Simulation summary

InGaZnO<sub>4</sub> in the amorphous state, O atom (neighbours Ga at 1.84 Å (which has 4 O), Zn at 1.95 Å (4 O), In at 2.09 Å (5 O); 2.58 Å from the defect) at an O vacancy holding one H (charge +1; as H on metal; the missing O was bonded to 1 In, 1 Ga and 1 Zn; nearest metals Zn at 2.0 Å, Ga at 2.0 Å, In at 2.5 Å, Ga at 2.7 Å and Ga at 3.1 Å) | r2SCAN (remark: such values missed their lab check; a learned potential made the glass) | electric quadrupole coupling constant C_Q of the O-17 nucleus 5.25 MHz | EFG asymmetry parameter η 0.35
amorphous oxide with a metal composition of In:Ga:Zn = 1:4:1, O atom (bonded to 1 In and 2 Ga; 2.81 Å from the defect) at interstitial H (charge +1; as a hydroxyl; nearest metals Ga at 2.5 Å, In at 2.7 Å, Ga at 2.8 Å, In at 3.1 Å and Ga at 3.2 Å) | HSE06 on r2SCAN geometries (remark: such values missed their lab check; a learned potential made the glass) | electric quadrupole coupling constant C_Q of the O-17 nucleus 6.29 MHz
amorphous In-Ga-Zn oxide (In:Ga:Zn = 3:2:1), O atom (bonded to 2 In and 1 Ga at 1.86 to 2.11 Å) (the lower in coupling of 2 such), defect-free, quenched sample 2 | HSE06 on r2SCAN geometries (remark: such values missed their lab check; a learned potential made the glass) | electric quadrupole coupling constant C_Q of the O-17 nucleus 5.51 MHz
amorphous In-Zn mixed oxide with a molar In-to-Zn ratio of 5:1, O atom (bonded to 3 In and 1 Zn at 2.14 to 2.22 Å), pristine, quenched model 2 | r2SCAN with semicore states (remark: such values missed their lab check; a learned potential made the glass) | electric quadrupole coupling constant C_Q of the O-17 nucleus 1.83 MHz
amorphous oxide with a metal composition of In:Ga:Zn = 2:1:1, O atom (bonded to 2 In and 1 Ga at 1.87 to 2.19 Å), pristine, quenched model 2 | LAK on r2SCAN geometries (remark: such values missed their lab check; a learned potential made the glass) | electric quadrupole coupling constant C_Q of the O-17 nucleus 5.01 MHz
amorphous oxide with a metal composition of In:Ga:Zn = 1:2:1, O atom (bonded to 1 In and 2 Ga; 2.61 Å from the defect) at an O vacancy holding one H (charge -1; as H on metal; the missing O was bonded to 1 In, 2 Ga and 1 Zn; nearest metals Ga at 1.8 Å, In at 2.0 Å, In at 2.2 Å, Zn at 2.5 Å and In at 3.2 Å) | HSE06 on r2SCAN geometries (remark: such values missed their lab check; a learned potential made the glass; the structure isn't a minimum in HSE06; metals trap two of the electrons, and in HSE06 such forms are almost never as stable as charge +1) | electric quadrupole coupling constant C_Q of the O-17 nucleus 6.48 MHz
amorphous oxide with a metal composition of In:Ga:Zn = 1:1:2, O atom (bonded to 1 In, 1 Ga and 2 Zn; to 1 In, 1 Ga and 1 Zn without the defect; 2.67 Å from the defect) at interstitial H (charge +1; as a hydroxyl; nearest metals Zn at 2.2 Å, Zn at 2.4 Å, Zn at 2.5 Å, Ga at 2.5 Å and In at 2.7 Å) | HSE06 on r2SCAN geometries (remark: such values missed their lab check; a learned potential made the glass) | electric quadrupole coupling constant C_Q of the O-17 nucleus 3.49 MHz
amorphous Ga2O3, O atom (bonded to 3 Ga at 1.86 to 1.96 Å) (the lower in coupling of 2 such), defect-free, quenched sample 3 | r2SCAN with semicore states (remark: such values missed their lab check; a learned potential made the glass) | electric quadrupole coupling constant C_Q of the O-17 nucleus 4.95 MHz
amorphous oxide with a metal composition of In:Ga:Zn = 1:3:2, O atom (bonded to 2 Ga and 2 Zn; 3.46 Å from the defect) at an O vacancy holding two H (charge +2; as one H on metal and a hydroxyl; the missing O was bonded to 2 In and 1 Ga; nearest metals Ga at 1.9 Å, In at 2.1 Å, In at 2.2 Å, Ga at 3.2 Å and Ga at 3.2 Å) | LAK on r2SCAN geometries (remark: such values missed their lab check; a learned potential made the glass) | electric quadrupole coupling constant C_Q of the O-17 nucleus -1.82 MHz
amorphous In-Ga-Zn oxide (In:Ga:Zn = 4:1:1), O atom (of a hydroxyl; neighbours Ga at 1.96 Å (which has 4 O), In at 2.28 Å (5 O), In at 2.35 Å (5 O); H at 0.972 Å; 0.97 Å from the defect) at interstitial H (charge +1; as a hydroxyl; nearest metals Ga at 2.4 Å, In at 2.7 Å, In at 2.7 Å, Ga at 2.9 Å and Ga at 3.1 Å) | LAK on r2SCAN geometries (remark: such values missed their lab check; a learned potential made the glass) | electric quadrupole coupling constant C_Q of the O-17 nucleus -6.46 MHz | EFG asymmetry parameter η 0.70
amorphous oxide with a metal composition of In:Ga:Zn = 5:1:3, O atom (bonded to 2 In, 1 Ga and 1 Zn at 2.02 to 2.40 Å), pristine, quenched model 4 | LAK on r2SCAN geometries (remark: such values missed their lab check; a learned potential made the glass) | electric quadrupole coupling constant C_Q of the O-17 nucleus 4.29 MHz
amorphous oxide with a metal composition of In:Ga:Zn = 4:2:3, O atom (bonded to 3 Ga and 1 Zn; 3.55 Å from the defect) at interstitial H (charge +1; as a hydroxyl; nearest metals Ga at 2.3 Å, Zn at 2.4 Å, Ga at 2.8 Å, In at 3.1 Å and Zn at 3.2 Å) | LAK on r2SCAN geometries (remark: such values missed their lab check; a learned potential made the glass) | electric quadrupole coupling constant C_Q of the O-17 nucleus -2.07 MHz
amorphous oxide with a metal composition of In:Ga:Zn = 10:1:1, O atom (bonded to 2 In and 1 Ga at 1.86 to 2.14 Å), pristine, quenched model 1 | r2SCAN with semicore states (remark: such values missed their lab check; a learned potential made the glass) | electric quadrupole coupling constant C_Q of the O-17 nucleus 4.17 MHz
amorphous oxide with a metal composition of In:Ga:Zn = 1:1:4, O atom (bonded to 2 In and 2 Zn; 3.08 Å from the defect) at an O vacancy holding one H (charge -1; as H on metal; the missing O was bonded to 1 In and 3 Zn; nearest metals Zn at 1.6 Å, Zn at 1.8 Å, In at 2.0 Å, Zn at 2.1 Å and Zn at 3.5 Å) | LAK on r2SCAN geometries (remark: such values missed their lab check; a learned potential made the glass; it may ionize in a larger cell; metals trap two of the electrons, and in HSE06 such forms are almost never as stable as charge +1) | electric quadrupole coupling constant C_Q of the O-17 nucleus -1.88 MHz